DFT results

Compound; Space group; System; Functional; Result
Li2KICl2; I-42m, No. 121; -; HSE06; computed band gap 5.59 eV
C20H14S2; P2_1/c, No. 14; under 3 GPa; HSE06+D3; "distance from C to its farthest first-shell neighbor 1.477 Å; volume strain ε_V -14.80 %"
Zr2Al3; Fdd2, No. 43; -1% equibiaxial strain in (001); PET-MAD-S 1.6 (machine-learned potential); cell volume per atom 18.3 Å³ per atom
CrSeS; P3m1, No. 156; -; LDA; "average DOS within approximately ±0.2 eV of the Fermi level 0.632 states/eV per atom; average Fermi velocity 3.025 10⁵ m/s; spin polarization near E_F 68.55 %; maximum spin magnetic moment on a single atom 2.056 μB"
AgHgAl2O4; P-6m2, No. 187; -; SCAN; cell volume per atom 11.5 Å³ per atom
Sc2C; P-3m1, No. 164; -; r²SCAN; "lattice parameter along the a axis 3.329 Å; unit cell dimension c 5.664 Å; D_calc 3.113 g cm⁻³; mean nearest-neighbour (NN) spacing 2.284 Å"
Ba6SiGeO2; I-42m, No. 121; -1.5% [110] uniaxial strain; r²SCAN; computed smallest direct gap 0.163 eV
delta-Lu6UO12; -; -; GGA-PBEsol; computed band gap 1.71 eV
Cd5HgS3Te3; Cm; -0.8% biaxial strain in the (001) plane; LAK; harmonic average of the effective mass of holes over crystal directions 0.279 m₀
FeCo8; I4/mmm, No. 139; +1% [110] uniaxial strain; EAM (force field); cell volume per atom 11.2 Å³ per atom
Sr2PtGe; R3m, No. 160; -; LDA; formation energy -0.73 eV atom⁻¹
Cs3K2AuSb2; R-3m, No. 166; -; PET-OMat-S (machine-learned potential); cell volume per atom 42.7 Å³ per atom
Hf6CoSe2; P-62m, No. 189; -; GGA-PBEsol; formation energy -0.68 eV atom⁻¹
YCo; Cmcm, No. 63; -; WC; "average DOS within approximately ±0.2 eV of the Fermi level 1.015 states/eV per atom; average Fermi velocity 1.599 10⁵ m/s"
SrPb2Te3; P-3m1, No. 164; -; HSE06; average electron effective mass 0.19 m₀
MnFeCo4Ga2; P4/mmm, No. 123; -; MACE-MPA-0 (machine-learned potential); cell volume per atom 11.8 Å³ per atom
SrIrIn; Pnma, No. 62; -; HSEsol+SOC; average DOS within approximately ±0.4 eV of the Fermi level 0.410 states/eV per atom
NiCu6; C2/m, No. 12; -; EAM (force field); wavenumber of the lowest-lying optical phonon at the Brillouin zone centre (negative if imaginary) 106.2 cm-1
MgPbZn2Te4; Amm2; -; r²SCAN; formation energy -0.53 eV atom⁻¹
SnGe12Si; R3m, No. 160; under 2 GPa; r²SCAN; cell volume per atom 22.9 Å³ per atom
TaPt4SSe9; P3m1, No. 156; -; r²SCAN+rVV10; "D_calc 8.644 g cm⁻³; mean nearest-neighbour (NN) spacing 2.515 Å; lattice parameter along the a axis 3.668 Å; unit cell dimension c 28.10 Å; mean distance d_avg of the 6 nearest atoms from the Ta site 2.580 Å"
LaYO3; R-3, No. 148; -0.75% equibiaxial strain in (11-20); HSE06; "unit cell dimension c 15.42 Å; D_calc 5.785 g cm⁻³; mean nearest-neighbour (NN) spacing 2.270 Å; shortest Y nearest-neighbour distance 2.245 Å; distance from Y to its farthest first-shell neighbor 2.336 Å; strain along the (11-20) plane normal 0.659 %"
NiSn8; P-62m, No. 189; -; HSE06; average DOS within approximately ±0.2 eV of the Fermi level 0.369 states/eV per atom
Si; C2/m, No. 12; +2.4% equibiaxial strain in (010); HSE06; "distance from Si to its farthest first-shell neighbor 2.458 Å; strain along the (010) plane normal -0.993 %"